{"formula": "tetragonal BInP2", "sg": "P-4m2, #115", "xc": "MS2", "conduction-band effective mass [m_0]": 0.34}
{"formula": "In2GaAlAs2P2", "sg": "Pmm2", "case": "1 + 1 superlattice", "xc": "GLLB-SC", "conduction-band effective mass [m_0]": 0.11}
{"formula": "tetragonal RbLiS", "sg": "P4/nmm, #129", "xc": "GGA-PBEsol", "conduction-band effective mass [m_0]": 0.31}
{"formula": "HCdOCl", "sg": "P63mc", "xc": "GGA-PBEsol", "conduction-band effective mass [m_0]": 0.30}